crystal & system & method & remark & total binding energy with respect to 2 isolated F atoms (positive = stable), with the charge state held at 0 [eV] \\
\hline
O vacancy with 2 added F atoms near the amorphous SiO2/amorphous InGaZnO4 interface & within non-crystalline InGaZnO4, 1.3 Å from interface no. 1 & r2SCAN & one site in one model; not checked against measurements & 9.72 \\